Simulation summary

[r2SCANh] Rb₂HgGeO₄ (I4̄): calculated VBM–CBM gap = 2.82 eV